DFT results

Interstitial O next to a vacancy of Sc in ScSi (Cmcm) (in a hole beside the vacant site) was studied in RPBE + defect scattering theory (remark: not checked against measurements; another form may be the real one), where its isotropic average of the dilute-limit defect resistivity per at.% equals 67.2 μΩ cm per at.%.
Cl at an interstitial site in purple gold (AuAl2) (#225) (forcing a single Au atom off its regular site) was studied in PBEsol + defect scattering theory (remark: not checked against measurements; less reliable, as a host atom has left its site; spin-orbit coupling would change it), where its specific residual resistivity (dilute limit) equals 19.2 μΩ cm per at.%.
Within RPBE + defect scattering theory, P on Si's site near Si on Ni's site in dinickel silicide (Ni2Si) (#62) (replacing one 4c Ni atom whose nearest neighbor is Si at 2.32 Å) (remark: not checked against measurements) is found to have an isotropic average of the dilute-limit defect resistivity per at.% of 28.6 μΩ cm per at.%.
Within PBEsol + defect scattering theory, a defect pair of a missing Cu atom and O at an interstitial site in copper dialuminide (CuAl2) (#140) (remark: not checked against measurements) is found to have an isotropic average of the dilute-limit defect resistivity per at.% of 10.9 μΩ cm per at.%.